EAM (force field) run on Ta5Mo2 (R-3m), (0001) surface, 13.0 Å film finished: surface energy σ = 2.77 J/m²
optB88-vdW run on ScPd2Ga (P63/mmc), (10-10) surface, 7.4 Å film (remark: doubtful: it includes the strain energy of another functional's geometry) finished: surface energy σ = 1.74 J/m²
DFT (PBEsol) run on cubic PtGe2(111) (Fm-3m), t_film = 10.4 Å finished: surface energy σ = 0.73 J/m²
EAM (force field) run on orthorhombic NiMo2W3(010) (Amm2), t_film = 9.7 Å finished: surface energy σ = 2.64 J/m²
DFT (r2SCAN) run on monoclinic Ag5Pt2(100) (C2/m), t_film = 8.9 Å finished: surface energy σ = 1.61 J/m²
DFT (PBEsol) run on rhombohedral ZnRh4Hf2Sc(10-10) (R-3m), t_film = 6.4 Å finished: surface energy σ = 2.13 J/m²
DFT (PBEsol) run on tetragonal PtCo2Si2(100) (P4/mbm), t_film = 13.2 Å (remark: doubtful: a missing or small moment may come from starting with too little spin, or none) finished: surface energy σ = 2.26 J/m²
HISS run on tetragonal CaSr4S5(100) (I4/mmm), t_film = 4.2 Å (remark: doubtful: it includes the strain energy of another functional's geometry) finished: surface energy σ = 0.76 J/m²
hybrid DFT (HSE06) run on orthorhombic CoLaSr(100) (Cmcm), t_film = 3.9 Å (remark: doubtful: it includes the strain energy of another functional's geometry) finished: surface energy σ = 0.57 J/m²
MACE-MPA-0 (machine-learned potential) run on orthorhombic BaRbBr3(100) (Pmmn), t_film = 4.9 Å finished: surface energy σ = 0.19 J/m²
PET-OMAD-S (machine-learned potential) run on tetragonal Pd4ScAs2(001) (P42/mnm), t_film = 6.0 Å finished: surface energy σ = 1.31 J/m²
DFT (PBEsol) run on AgHgSI (P212121), (010) surface, 3.8 Å film finished: surface energy σ = 0.13 J/m²